According to vdW-DF2, wolframite-type scandium orthoniobate (P2/c, monoclinic) has an E_f of -3.50 eV per atom.

At the SCAN level, Ti4VC4 (I4/m) (on the lattice of Ti4HfC4) shows a calculated energy gap of 0.00 eV.

According to BEEF-vdW, Na2MgCdAs2 (P-4m2, tetragonal) (remark: doubtful: the gap is so narrow that the bands may be inverted) has an orientationally averaged effective hole mass (harmonic average) of 0.102 mₑ.

According to HISS, KAsF4 (C2, monoclinic) ((001)-plane biaxial strain: -0.75%) has a calculated energy gap of 7.04 eV.